Simulation summary

1. La-doped polar orthorhombic HfO₂ (Pca2₁) with La on 12.5% of cation sites and charge-compensating vacancies on 3.12% of O sites, (001) film, in-plane biaxial strain 0%, a single quasi-random Hf₂₈La₄O₆₂ configuration: r2SCAN+rVV10 cell volume per cation 34.50 Å^3, average polar distortion amplitude per anion, measured from the fluorite positions 0.221 Å, σ_∥ (mean in-plane stress, tensile positive) -0.2 GPa
2. Rh(C₂H₅)Cl₂* fragmentation step giving RhCl₂* + C₂H₅* on a RhAl(110) slab with an Al/Rh mixed termination: r2SCAN+rVV10//rev-vdW-DF2 (remark: the same calculation in rev-vdW-DF2 missed its lab check) activation energy from the adsorbed reactant 0.79 eV
3. CH₃N adsorbate on the Co/Si-terminated CoSi(100) facet: r2SCAN+rVV10//rev-vdW-DF2 (remark: the same calculation in rev-vdW-DF2 missed its lab check; the slab's lower magnetic state isn't used) formation energy (gas-phase references: CH₄, NH₃, H₂) 0.73 eV
4. gas-phase reaction AlEt3(PH3) → AlEt3 + PH3: a collision-limit estimate on r2SCAN-D4//PBE0-D3(BJ) (remark: not checked against measurements) log10 of an upper bound on the high-pressure rate constant in s⁻¹ at 200 °C 11.8, log10 of an upper bound on the high-pressure rate constant in s⁻¹ at 300 °C 12.7